Calculated properties

[harmonic transition-state theory on r²SCAN+rVV10//rev-vdW-DF2] dissociation of adsorbed HCHO into HCO* and H* on Ru(0001) bearing 2.9 trimethylenemethane per nm², 1.02 nm² cell, tmm: trimethylenemethane (remark: the same calculation in rev-vdW-DF2 missed its lab check on clean surfaces' barriers; any barrier to entering the layer is left out): log10(reaction probability per collision from the gas) at 300 °C, site blocking by the layer ignored = 0.0
[harmonic transition-state theory on rev-vdW-DF2] reaction Rh(C2H4)2(Cp)* → Rh(C2H4)2* + (Cp)* on Rh(211) precovered with 7.9 NH per nm², 1.78 nm² cell (remark: this method missed its lab check on clean surfaces' barriers; any barrier to entering the layer is left out; may be too fast, as any rise to the separated fragments isn't counted): log10(reaction probability per collision from the gas) at 300 °C, site blocking by the layer ignored = -7.7
[harmonic transition-state theory on r²SCAN+rVV10//rev-vdW-DF2] *CH3CH2OH → *CH3CH2O + *H on CO*-precovered Ir(111), 7.8 CO* nm⁻², 1.03 nm² cell (remark: the same calculation in rev-vdW-DF2 missed its lab check on clean surfaces' barriers; the layer rearranges into a higher form than its reference, and a lower one may exist; any barrier to entering the layer is left out): log10(reaction probability per collision from the gas) at 300 °C, site blocking by the layer ignored = -3.5
[harmonic transition-state theory on r²SCAN+rVV10//rev-vdW-DF2] the reaction CH3OH* → CH2OH* + H* on Mo(321) precovered with 1.2 C6H6 per nm², 1.67 nm² cell (remark: the same calculation in rev-vdW-DF2 missed its lab check on clean surfaces' barriers; any barrier to entering the layer is left out): log10(reaction probability per collision from the gas) at 300 °C, site blocking by the layer ignored = -0.1